Task: estimate the r²SCAN+rVV10 result for Ti substituting for In in In2Ga2PAs3 (Amm2) (1 in 8).
Answer: net spin moment of the cell 1 μB and largest spin moment on one atom 0.824 μB

Q: What does PBEsol give for Ta substituting for W in HfWO5 (Cc) (1 in 4)?
A: The net spin moment of the cell is 1 μB and the largest spin moment on one atom is 0.255 μB.